non-crystalline In–Ga–Zn oxide with [In]:[Ga]:[Zn] = 5:1:6, O atom (bonded to 1 In, 1 Ga and 1 Zn; 3.11 Å from the defect) at an O vacancy (charge +2; the missing O was bonded to 1 In, 1 Ga and 2 Zn; nearest metals Zn at 2.0 Å, Ga at 2.1 Å, In at 2.3 Å, Zn at 2.8 Å and Zn at 3.0 Å) by DFT-r2SCAN (remark: not checked against measurements; a learned potential made the glass; without the cell's charged background, about 0.2 eV higher per unit of positive charge; with the core hole its sign may differ) -> initial-state ΔBE(O 1s) vs. the O mean in the defect-free film 0.17 eV, initial-state O 1s core-level binding energy shift relative to the same atom in the defect-free structure 0.37 eV
methylated amorphous SiO2 (a model of SiOCH), with 2.8 Si-CH3 and 1.4 OH per nm², carrying the product of O-H* + MoCl5 → O-MoCl4* + HCl, reaction MoCl4* + H2 → MoHCl3* + HCl, 1.45 nm² cell, gas at 10 Pa by transition-state theory on rev-vdW-DF2//r2SCAN+rVV10 (remark: not checked against measurements; from a constrained structure, not a true saddle; one patch of a glass that a learned potential made; the reference surface relaxed to a lower form; the slab may have a lower form; with estimated vibrations) -> kB T² d ln k/dT for the reaction from the adsorbed state at 250 °C 0.78 eV, decadic logarithm of the rate coefficient in s⁻¹ for reaction out of the adsorbed state at 250 °C 3.2, log10 of the reaction probability at 250 °C -9.2